Compound; Symmetry; System; Method; Work function Φ [eV]; observed
alpha-titanium; P63/mmc; (0001) facet, 16.2 Å film; DFT-PBEsol; 4.52; work function 4.45 eV (hcp, (0001) face)
PdAu3; -; (111) slab, about 9 Å thick, with Fe for the outermost Au; vdW-DF-cx; 4.52; -
MgIn5; P-62m; (10-10) facet, 10.1 Å film; DFT-PBE; 3.95; -
Sn2SeTe; R-3m; (11-20) surface, 6.5 Å film; DFT-PBEsol; 4.32; -
TaW; Cmmm; (100) surface, 11.1 Å film; DFT-PBE; 3.97; -
TaNbC2; P4/mmm; (110) surface, 8.9 Å film; optB86b-vdW; 3.72; -
LiIn; Pm-3m; (110) facet, 9.4 Å film; DFT-PBEsol; 3.47; -
TiTaS2; Imm2; (100) facet, 8.2 Å film; DFT-PBE; 3.81; -